DFT results

| Compound | Symmetry | System | Method | Remark | Result |
|---|---|---|---|---|---|
| Al₂Ga₂N₂PAs | Amm2 | Amm2 order with 67% unlike pairs | hybrid DFT (HSE06) | doubtful: it includes the strain energy of another functional's geometry | relative energy E_rel (reference: Cm ordering) -3.323 meV atom⁻¹ |
| SrCa₃Mg₄ | P4/mmm | - | PET-OMat-S (machine-learned potential) | - | modulus of rigidity (Hill average) 12.53 GPa; polycrystalline Young's modulus (Hill) 31.64 GPa; c11 45.25 GPa; c12 2.83 GPa; c13 18.15 GPa; c33 30.81 GPa |
| CsGeBiBr₆ | P312 | - | DFT (r2SCAN) | - | lowest zone-center optical phonon frequency (negative if imaginary) -26.42 cm⁻¹; mean electronic dielectric constant ε_∞ 3.517; static refractive index n(0) averaged over directions 1.875 |
| TiCu₃Al₈ | C222 | at 3 GPa | DFT (PBEsol) | - | mean atomic volume 15.1 Å³/atom |
| Mg₅Cd | Amm2 | - | rMS-RPBEl | doubtful | density of states N(E) averaged over approximately E_F ± 0.2 eV 0.334 states/eV per atom |
| Mn6FeAlO2 | Fm-3m | - | PET-OMat-S (machine-learned potential) | - | polycrystalline longitudinal sound velocity 5.071 km/s; speed of sound (shear waves, polycrystal) 2.670 km/s; Θ_D (elastic) 350.8 K |
| WTiS₂Se₂ | P6̄m2 | +1.2% biaxial strain in the (0001) plane | GFN1-xTB (tight binding) | doubtful: it relaxed to a cell whose proportions differ from the given one's by over 8% | mean atomic volume 18.1 Å³/atom |
| TiNi3 | Pmmn | - | EV93 | - | reflectance at 589 nm 59.21 %; index of refraction at 589 nm 4.319; k (589 nm) 3.750; index of refraction at 193 nm 0.932; k (193 nm) 1.844 |
| SrAgTeBr | P4/nmm | - | r2SCAN0 | - | calculated band gap 2.90 eV |
| NiMo₂Si₂ | C2/m | +2% uniaxial strain along [001] | DFT (PBEsol) | - | density of states N(E) averaged over approximately E_F ± 0.2 eV 0.505 states/eV per atom; E_strain 1.917 meV atom⁻¹; uniaxial stress (+ tensile, − compressive) 2.950 GPa |
| Hf₂Ir₃CuSi₄ | P4̄m2 | - | DFT (r2SCAN) | - | calculated band gap 0.00 eV |
| BaPbAl₄S₈ | P422 | -3% biaxial strain in the (100) plane | Hartree-Fock | - | calculated minimum direct band gap 10.01 eV |